Computed values

zinc hafnium nitride (ZnHfN2) [P3m1] | r2SCAN+rVV10, averaged at 300 K | mean hole mass 0.58 mₑ
Ca2MgSi2O7 [P-42_1m] | r2SCAN+rVV10, averaged at 300 K | mean hole mass 4.21 mₑ